Simulation summary

[ωB97X-D3(BJ)] gaseous VO(OMe)⁺, doublet, cation of: methoxooxovanadium: q_Hirshfeld(V) = 1.11 e, Hirshfeld atomic charge of the terminal O on the V centre = -0.20 e, Hirshfeld partial charge on the methoxido ligand = 0.08 e, spin population (Hirshfeld) of the vanadium atom = 1.06, Hirshfeld spin density on the terminal O of the central V atom = -0.07, Hirshfeld spin on the OMe ligand = 0.01
[HSE06 on r²SCAN geometries] amorphous ternary oxide containing gallium and zinc in a mole ratio of 1 to 2, Ga atom (with a share of the trapped electrons; neighbours O at 1.88, 1.89 and 1.96 Å; nearest metal Zn at 2.46 Å; 2.29 Å from the defect) at interstitial H (charge -1; as a hydroxyl; nearest metals Ga at 2.3 Å, Zn at 2.3 Å, Zn at 2.4 Å, Zn at 2.6 Å and Zn at 2.7 Å) (remark: such values missed their lab check; a learned potential made the glass; metals trap two of the electrons, and in HSE06 such forms are almost never as stable as charge +1; includes a lasting rearrangement of the glass): gallium-71 quadrupolar coupling C_Q = -21.9 MHz, EFG tensor asymmetry = 0.81
[r²SCAN-D4/SMD//B3LYP-D4 with no outer waters and a literature proton hydration energy] formation of [RuO4(OH)]⁻ from [RuO4] and H2O in aqueous solution with release of H⁺ (remark: the same calculation in ωB97M-V/SMD missed its lab check; the method's mean absolute error on like measurements is 4.0 log units): pK_a at 25 °C = 20.2
[r²SCAN + spin-orbit coupling] Pt5La in No. 191, r2SCAN structure: ballistic-limit conductance per cross-sectional area, current crossing the (0001) plane = 0.750 ×10¹⁵ S/m², ballistic-limit conductance per cross-sectional area, current crossing the (10-10) plane = 0.444 ×10¹⁵ S/m², ballistic-limit conductance per cross-sectional area, current crossing the (11-20) plane = 0.446 ×10¹⁵ S/m², ballistic-limit conductance per cross-sectional area, current crossing the (10-11) plane = 0.659 ×10¹⁵ S/m²
[transition-state theory on optB88-vdW//r²SCAN+rVV10] amorphous Al2O3 with 7.2 OH per nm², reaction O-[C3H9Si]* + MoO2Br2 → O-MoO2Br* + [C3H9Si]Br at a full inhibitor layer of (dimethylamino)trimethylsilane (bound by SiMe3(NMe2) + H* → SiC3H9* + C2H7N; 2.7 per nm²), less one molecule per cell,, 1.11 nm² cell, gas at 10 Pa (remark: not checked against measurements; one patch of a glass that a learned potential made; the slab has a lower form; with estimated vibrations): log10 of the site-normalized net reaction rate in s⁻¹ at 250 °C, with competing channels neglected = -2.5, log10 of the site-normalized net reaction rate in s⁻¹ at 400 °C, with competing channels neglected = -1.3, log10 of the site-normalized net reaction rate in s⁻¹ at 550 °C, with competing channels neglected = -1.1
[PBEsol at r²SCAN's lattice] α-quartz SiO2, boron–carbon complex (B(Si)–C(Si)), charge 0, C1 symmetry: shortest C–O bond length at the defect = 1.208 Å, mean B–O distance (defect B to 3 O neighbours) = 1.372 Å
[CCSD(T)//ωB97X-D3(BJ)] gas-phase ligand-exchange reaction ZrF4 + Al(CH3)2Cl → ZrClF3 + Al(CH3)2F (remark: not checked against measurements): enthalpy of reaction at 298 K = -3.6 kJ/mol
[r²SCAN+rVV10] SiMe4 adsorbed on bare monoclinic ZrO2(-111), coverage 0.75 per nm², intact: shortest bond length between an H atom of the adsorbate and an Zr atom of the surface = 2.62 Å